Simulation summary

crystal  space group  case  functional  strong optical absorption onset E_onset at 10 μm⁻¹ [eV]  reflectance at 589 nm [%]  refractive index n (λ = 589 nm)  refractive index n (λ = 193 nm)  extinction coefficient κ (λ = 193 nm)
Pb3CdSe4  Amm2, No. 38  external pressure of 1 GPa  GW (G0W0 from HSE06)  1.969  45.77  5.048  1.165  1.954